Simulation summary

We ran r2SCAN meta-GGA on CuNi7 (Fm-3m, cubic) and found that its average volume per atom is 11 Å3/atom.
When Ba3O8Ti3 (P-1, triclinic) is calculated with r2SCAN+U, the average volume per atom is 14 Å3/atom.